Calculated properties

loss of one I atom from adsorbed Hf(NH3)I3 to the Hf/N-terminated HfN(100) surface, leaving Hf(NH3)I2* and I*; rev-vdW-DF2; Hf-I distance in the transition state (breaking bond) 3.75 Å; magnitude of the transition state's imaginary frequency (rigid slab) 23 cm-1; net Bader charge on the adsorbate in the transition state -0.69 e; zero-point correction to the forward barrier -0.01 eV